First-principles data

We ran ωB97M-V//ωB97X-D3(BJ) on the TeO + O⁺ + 2e⁻ channel in the electron ionization of gas-phase TeO2 (remark: not checked against measurements) and found that its thermodynamic energy threshold E_thr at 0 K is 17.36 eV.
We ran r2SCAN-D4//ωB97X-D3(BJ) on the ionizing electron–SnH2I collision yielding a SnH2 cation made of loosely bound fragments, neutral I and 2 free electrons in the gas phase (remark: not checked against measurements) and found that its thermodynamic energy threshold E_thr at 0 K is 9.74 eV.
We ran r2SCAN-D4//ωB97X-D3(BJ) on the gas-phase ion-pair formation e⁻ + WOCl4(PMe3) → WOCl3(PMe3)⁺ + Cl⁻ + e⁻ (remark: not checked against measurements) and found that its thermodynamic energy threshold E_thr at 0 K is 5.98 eV.
When the electron-impact fragmentation of GaH3(CO) gas into the cation GaH2(CO)⁺ and the atomic anion H⁻ is calculated with PBE0-D3(BJ)//ωB97X-D3(BJ) (remark: not checked against measurements), the thermodynamic energy threshold E_thr at 0 K is 9.30 eV.
When the electron-impact fragmentation of SiFCl gas into the cation SiF⁺ and the atomic anion Cl⁻ is calculated with ωB97M-V//ωB97X-D3(BJ) (remark: not checked against measurements), the thermodynamic energy threshold E_thr at 0 K is 8.32 eV.
When the gas-phase dissociative electron attachment e⁻ + AsCl2(OEt) → AsCl2⁻ + OEt is calculated with PBE0-D3(BJ)//ωB97X-D3(BJ) (remark: not checked against measurements; a ground state's spin is unsure; a structure keeps a stray imaginary mode), the thermodynamic energy threshold E_thr at 0 K is 1.33 eV.
When electron-impact ion-pair formation from gas-phase Ir(C2H4) giving C2H4⁺ + Ir⁻ is calculated with B2GP-PLYP-D3(BJ)//ωB97X-D3(BJ) (remark: not checked against measurements), the thermodynamic energy threshold E_thr at 0 K is 10.93 eV.
When the gas-phase DI channel e⁻ + HfFCl3 → 2e⁻ + HfFCl2⁺ + Cl is calculated with r2SCAN-D4//ωB97X-D3(BJ) (remark: not checked against measurements), the thermodynamic energy threshold E_thr at 0 K is 13.13 eV.
When the electron-impact fragmentation of CoI2 gas into the cation CoI⁺ and the atomic anion I⁻ is calculated with r2SCAN-D4//ωB97X-D3(BJ) (remark: not checked against measurements; an electronic state is unsure), the thermodynamic energy threshold E_thr at 0 K is 8.20 eV.
When the MoF3⁺ + NH2 + 2e⁻ channel in electron ionization of gas-phase MoF3(NH2) is calculated with CCSD(T)//ωB97X-D3(BJ) (remark: not checked against measurements), the thermodynamic energy threshold E_thr at 0 K is 12.43 eV.
When the gas-phase dissociative ionization e⁻ + BH(OMe) → BH + OCH3⁺ (rearranged) + 2 e⁻ is calculated with r2SCAN-D4//ωB97X-D3(BJ) (remark: not checked against measurements), the thermodynamic energy threshold E_thr at 0 K is 12.82 eV.
We ran PBE0-D3(BJ)//ωB97X-D3(BJ) on the gas-phase dissociative ionization e⁻ + PCl2(NHtBu) → PCl2 + NHtBu⁺ (rearranged) + 2 e⁻ (remark: not checked against measurements) and found that its thermodynamic energy threshold E_thr at 0 K is 8.13 eV.
When the gas-phase dissociative ionization e⁻ + α-terpinene → C9H13 (SMILES C[CH]C1=CC=C(C)CC1) + CH3⁺ + 2 e⁻ (parent molecule: 1-isopropyl-4-methyl-1,3-cyclohexadiene) is calculated with PBE0-D3(BJ)//ωB97X-D3(BJ), the thermodynamic energy threshold E_thr at 0 K is 12.64 eV.
When the electron-impact fragmentation of RhFCl gas into the cation RhF⁺ and the atomic anion Cl⁻ is calculated with B2GP-PLYP-D3(BJ)//ωB97X-D3(BJ) (remark: not checked against measurements), the thermodynamic energy threshold E_thr at 0 K is 9.12 eV.
We ran r2SCAN-D4//ωB97X-D3(BJ) on the gas-phase dissociative electron attachment e⁻ + RuO3F2 → RuO2F2 + O⁻ (remark: not checked against measurements) and found that its thermodynamic energy threshold E_thr at 0 K is 1.27 eV.
When the gas-phase EI fragmentation CF2ICF2I + e⁻ → [CF2I]⁺ + CF2I + 2e⁻ (parent molecule: tetrafluoro-1,2-diiodoethane) is calculated with PBE0-D3(BJ)//ωB97X-D3(BJ), the thermodynamic energy threshold E_thr at 0 K is 11.55 eV.